Task: estimate the WC result for Nb2V2Au3 [P3m1] (remark: not the ground state; doubtful: it includes the strain energy of another functional's geometry).
Answer: mixing energy relative to Nb4Au3 and V4Au3 in the P6/mmm structure 18.68 meV/atom